Task: estimate the vdW-DF2 result for La$_2$IrNi (R3m).
Answer: E$_{form}$ -0.61 eV/atom

Q: What does r2SCAN+D3(BJ)-ATM give for ordered AgCl$_{0.75}$Br$_{0.25}$ (I-42m) (remark: without LO-TO splitting)?
A: The highest Γ-point phonon frequency is 201 cm^-1.

Task: estimate the DFT (PBEsol) result for La4RuIr (Cmmm).
Answer: average volume per atom 31.6 Å³/atom

Task: estimate the DFT (PBEsol) result for SrNiSnN (P4/nmm) (remark: doubtful).
Answer: mean density of states in a window of roughly ±0.2 eV centred on E$_F$ 0.273 states/eV per atom

Task: estimate the HSE06 hybrid DFT result for BaZn$_2$N$_2$ (P-3m1).
Answer: computed bandgap 1.81 eV

Q: What does DFT (PBEsol) give for ordered Mo$_{0.75}$W$_{0.25}$O$_3$ (P1) (-1.5% isotropic strain within the (001) plane)?
A: The energy difference ΔE with respect to the unstrained lattice is 0.600 meV per atom and the mean biaxial stress (tension positive) is -0.661 GPa.

Task: estimate the DFT (PBEsol) result for Sc$_2$O$_2$S (Immm).
Answer: harmonic mean of the directional hole effective masses 1.599 m_e, G$_{VRH}$ 53.01 GPa, VRH Young's modulus 138.9 GPa, maximum zone-centre vibrational frequency of the computational cell 584.1 cm^-1, ν$_{VRH}$ 0.310 and longitudinal sound speed in the polycrystalline material 7.609 km s⁻¹

Q: What does HSE06 hybrid DFT give for B2PSb (I-42d)?
A: The computed lowest direct bandgap is 1.604 eV.

Q: What does DFT (PBEsol) give for InGa2Sb2P (Cmc21)?
A: The G$_{VRH}$ is 29.86 GPa, the VRH Young's modulus is 75.88 GPa, the maximum zone-centre vibrational frequency of the computational cell is 341.5 cm^-1, the energy of mixing ΔE$_{mix}$ (reference states: InGa$_2$P$_3$ and InGa$_2$Sb$_3$, both in space group Cmc21) is 36.97 meV per atom, the ν$_{VRH}$ is 0.270 and the Vickers hardness (empirical model) is 4.509 GPa.

Q: What does r2SCAN meta-GGA give for Rb$_2$TaSBr$_5$ (I4mm) (remark: doubtful)?
A: The electron band mass is 1.34 m_e.

Task: estimate the HSE03 result for SrTi$_2$N$_3$ (Immm).
Answer: average volume per atom 12.4 Å³/atom

Task: estimate the PET-OMat-S (machine-learned potential) result for ordered AlAs$_{0.25}$Sb$_{0.75}$ (P3m1).
Answer: average volume per atom 28.5 Å³/atom

Q: What does r2SCAN meta-GGA give for ZnCo$_3$Ge$_2$ (P6/mmm)?
A: The mean density of states in a window of roughly ±0.2 eV centred on E$_F$ is 0.546 states/eV per atom, the near-E$_F$ spin polarization is -36.66 % and the largest local magnetic moment (spin contribution) is 0.806 μB.

Task: estimate the r2SCAN+rVV10 result for Ga$_2$Al$_2$Te$_3$Se$_3$ (Cm) (lattice parameters set to Ga$_2$Al$_2$Te$_3$S$_3$ values) (remark: without LO-TO splitting).
Answer: highest Γ-point phonon frequency 329 cm^-1

Q: What does r2SCAN meta-GGA give for SrMgZn (P4/nmm)?
A: The mean density of states in a window of roughly ±0.2 eV centred on E$_F$ is 0.651 states/eV per atom, the Drude plasma energy ħω_p averaged over directions is 5.008 eV, the intraband plasma frequency ω$_p$ (E ∥ ab) is 5.864 eV, the ħω_p,c is 2.546 eV, the directionally averaged resistivity–mean free path product is 13.39 10⁻¹⁶ Ω m² and the resistivity–mean free path product in the basal plane is 9.758 10⁻¹⁶ Ω m².

Q: What does r2SCAN meta-GGA give for Li2TlAsBr6 (R-3)?
A: The E$_{form}$ is -1.18 eV/atom.